Simulation summary

Crystal  Symmetry  observed  Functional  Result
Ba₂Sn₂Te  R3̄m, no. 166  -  the RPA on formation and cohesion (on r²SCAN's orbitals)  RPA cohesive energy 3.72 eV atom⁻¹
CuZrS₂  P3m1, no. 156  -  the RPA on formation and cohesion (on r²SCAN's orbitals)  RPA cohesive energy 4.82 eV atom⁻¹
SrZrNSF  Pmmn  -  the RPA on formation and cohesion (on r²SCAN's orbitals)  RPA cohesive energy 5.79 eV atom⁻¹
α-As₂Te₃  -  cohesive energy 2.64 eV per atom (heats of formation), formation enthalpy -9 kcal/mol (298 K)  the RPA on formation and cohesion (on r²SCAN's orbitals)  RPA cohesive energy 2.46 eV atom⁻¹; energy of formation from the elements within the RPA 0.00 eV atom⁻¹
InSe  I4/mmm, no. 139  -  the RPA on formation and cohesion (on r²SCAN's orbitals)  RPA cohesive energy 2.99 eV atom⁻¹
Sr₂Sn₂Te  R3̄m, no. 166  -  the RPA on formation and cohesion (on r²SCAN's orbitals)  RPA cohesive energy 3.53 eV atom⁻¹
BaMgO2  P3121  -  the RPA on formation and cohesion (on r²SCAN's orbitals)  RPA cohesive energy 4.89 eV atom⁻¹; energy of formation from the elements within the RPA -2.87 eV atom⁻¹
ordered Cd₀.₇₅Zn₀.₂₅Se  P4̄3m, no. 215  -  the RPA on formation and cohesion (on r²SCAN's orbitals)  RPA cohesive energy 2.47 eV atom⁻¹; energy of formation from the elements within the RPA -0.77 eV atom⁻¹
Sr₄HfTiO₈  Pbam, no. 55  -  the RPA on formation and cohesion (on r²SCAN's orbitals)  RPA cohesive energy 5.93 eV atom⁻¹
calcium ferrite-type CaAl₂O₄  Pnma, no. 62  CaAl2O4 (amorphous): formation enthalpy -545 kcal/mol, or -3.38 eV/atom (298 K, glass)  the RPA on formation and cohesion (on r²SCAN's orbitals)  RPA cohesive energy 5.92 eV atom⁻¹; energy of formation from the elements within the RPA -3.37 eV atom⁻¹
Sr₂ScO₃Cl  C2/m, no. 12  -  the RPA on formation and cohesion (on r²SCAN's orbitals)  RPA cohesive energy 5.50 eV atom⁻¹; energy of formation from the elements within the RPA -3.28 eV atom⁻¹
Sr3Sn  P63/m  -  the RPA on formation and cohesion (on r²SCAN's orbitals)  RPA cohesive energy 2.43 eV atom⁻¹